DFT results

With r2SCAN+SOC, we obtain for a neutral Zn vacancy (VZn) (4-fold site) in Sr2PtZn3Ga4 in P-4m2, tetragonal (30-atom supercell, referenced to the pure elements) (remark: doubtful: it includes the strain energy of another functional's geometry) a defect formation enthalpy ΔHf of 0.7 eV. Calculations on a neutral Ir vacancy (VIr) in Sc4IrCu2In in R-3m, rhombohedral (32-atom supercell, referenced to the pure elements) with PET-OMat-S (machine-learned potential) yield a defect formation enthalpy ΔHf of 2.9 eV. With r2SCAN+SOC, we obtain for neutral antisite Mo on the W sublattice (MoW) (site 1 of 3) in ordered W0.875Mo0.125 in R-3m, rhombohedral (in the tungsten-rich limit, using a cell of 32 atoms) (remark: doubtful: it includes the strain energy of another functional's geometry) a defect formation enthalpy ΔHf of 0.0 eV. Calculations on a neutral Cu vacancy (VCu) (site 4 of 11) in Cu11Sb3 in Pm, monoclinic (in the copper-rich limit, using a cell of 28 atoms) with r2SCAN+SOC (remark: doubtful: it includes the strain energy of another functional's geometry) yield a defect formation enthalpy ΔHf of 0.3 eV. Calculations on neutral antisite Mo on the Ti sublattice (MoTi) (site 1 of 2) in ordered TiW0.5Mo0.5S4 in Pmm2, orthorhombic (24-atom supercell, referenced to the pure elements) with PET-MAD-S 1.6 (machine-learned potential) (remark: doubtful: it includes the strain energy of another functional's geometry) yield a defect formation enthalpy ΔHf of 0.8 eV. Calculations on a neutral Mo vacancy (VMo) (site 2 of 2) in TiTaMo4 in Cmmm, orthorhombic (36-atom supercell, referenced to the pure elements) with PBEsol yield a defect formation enthalpy ΔHf of 3.8 eV. Calculations on a neutral Re vacancy (VRe) in Rb2ReFCl5 in I4mm, tetragonal (36-atom supercell, referenced to the pure elements) with r2SCAN (remark: doubtful: the cell's symmetry or starting geometry may have kept it from a lower structure) yield a defect formation enthalpy ΔHf of 8.0 eV. Calculations on neutral antisite Al on the Ni sublattice (AlNi) in MgPtNiAl in F-43m, cubic (32-atom supercell, referenced to the pure elements) with LDA yield a defect formation enthalpy ΔHf of 0.8 eV. With r2SCAN, we obtain for a neutral Hf vacancy (VHf) in Ca3YHf2As6 in C2/m, monoclinic (36-atom supercell, referenced to the pure elements) a defect formation enthalpy ΔHf of 6.9 eV. With PBEsol, we obtain for neutral antisite Zn on the Cd sublattice (ZnCd) (next to 1 S and 3 Se) in ordered Cd0.25Zn0.75S0.75Se0.25 in P3m1, trigonal (48-atom supercell, referenced to the pure elements) a defect formation enthalpy ΔHf of -0.5 eV. With r2SCAN-L, we obtain for a neutral Ga vacancy (VGa) (12-fold site) in ZrFeGa5 in P4/mmm, tetragonal (28-atom supercell, referenced to the pure elements) (remark: doubtful: it includes the strain energy of another functional's geometry) a defect formation enthalpy ΔHf of 0.6 eV. With PET-OMat-S (machine-learned potential), we obtain for a neutral Ga vacancy (VGa) (site 1 of 3) in Ga7P6As in R3, rhombohedral (28-atom supercell, referenced to the pure elements) a defect formation enthalpy ΔHf of 4.2 eV. Calculations on neutral antisite Si on the C sublattice (SiC) in SnSi10C in Pm, monoclinic (72-atom supercell, referenced to the pure elements) with MACE-MPA-0 (machine-learned potential) yield a defect formation enthalpy ΔHf of -1.7 eV. With PBEsol, we obtain for a neutral Sn-on-Ge antisite (site 5 of 6) in SnGe3 in P3m1 (32-atom cell, Sn-rich) a defect formation enthalpy ΔHf of 0.2 eV. With PBEsol, we obtain for a neutral Ga vacancy (VGa) (site 4 of 6) in Ga6N3P2As in Pm, monoclinic (24-atom supercell, referenced to the pure elements) a defect formation enthalpy ΔHf of 2.8 eV. With PBEsol, we obtain for a neutral Sc vacancy (VSc) in ScPt2Zn in I4/mmm, tetragonal (32-atom supercell, referenced to the pure elements) a defect formation enthalpy ΔHf of 3.7 eV.